Calculated properties

[HSE06 hybrid DFT] V3O5F (space group Amm2): computed minimum direct band gap = 1.75 eV
[r2SCAN meta-GGA] AgCuGeF6 (space group P-31c): ε″ (interband, 3 eV) = 0.21, ε″ (interband, 5 eV) = 0.23
[r2SCAN meta-GGA] BaCa2Mg (space group P4mm): barium 5p occupation number per atom = 6.0, centroid of the occupied Ba 5p PDOS (E_F = 0) = -14.41 eV
[r²SCAN+rVV10] BaSnP2Se8 (space group P-3): hole eff. mass (ab plane) = 0.99 m_0, c-axis hole effective mass = 1.9 m_0
[r2SCAN meta-GGA] Ta2V4Ge3C3 (space group C2/c): density of states at the Fermi level with spin-orbit coupling = 0.49 per eV per atom
[r²SCAN+rVV10] C12H18N4NiO3 (space group P-1): computed band gap E_g = 1.8 eV
[r²SCAN+U] SrFe3(PO4)3 (space group Imma): band gap pressure coefficient = -0.7 meV/GPa, computed derivative of the band gap with respect to ln V = 0.08 eV, computed slope of the minimum direct gap vs. ln(V/V_0) = 0.06 eV, fractional change in magnetic moment per fractional change in volume = 0.06, bulk modulus −V(∂P/∂V) = 116 GPa
[r2SCAN meta-GGA] YFe3Ge2 (space group C2/m): principal component of the electric field gradient at the yttrium site = -1.72 ×10²¹ V/m², η_Q(Y) = 0.08
[r²SCAN+rVV10] C8H7FO2 (space group P21/c): mean Bader effective charge Q_B of C = 0.24 e, mean Bader effective charge Q_B of H = 0.17 e, mean Bader effective charge Q_B of O = -1.21 e, mean Bader effective charge Q_B of F = -0.69 e
[r2SCAN meta-GGA] Pd3Pt2Cu3 (space group Immm): optical dielectric constant (real part, 633 nm) = -16, imaginary part of the dielectric function at 633 nm = 20
[r2SCAN meta-GGA] Sc3FeCo2 (space group P4/mmm): CIELAB lightness = 73, a* = -1, CIE b* = -5, chroma in the CIE L*a*b* colour space = 5
[r2SCAN meta-GGA] Li2TmScSe4 (space group P2/m): formation energy from the elements = -1.9 eV/atom
[r²SCAN+rVV10] InCmSe2 (space group R-3m): conduction-band effective mass parallel to the ab plane = 0.60 m_0, electron effective mass along c = 2.4 m_0
[r2SCAN meta-GGA] Sr2InTaO6 (space group I4/m): oxygen 2p occupation number per atom = 5.1, occupied O 2p band center relative to the valence band maximum = -1.69 eV
[r²SCAN shifted to the HSE06 gap] Na3BS3 (space group C2/c): refractive index at 589 nm normal to the ab plane = 1.84, refractive index at 589 nm for light polarized along b = 2.04, refractive index for 589 nm light polarised parallel to the a-axis = 2.06
[r²SCAN+U+rVV10 shifted to the HSE06 gap] NaLiVBr6 (space group C2): 589 nm refractive index for polarization 35° off the c-axis = 2.32, refractive index at 589 nm for light polarized along b = 2.38, principal refractive index at 589 nm (36° from a) = 2.49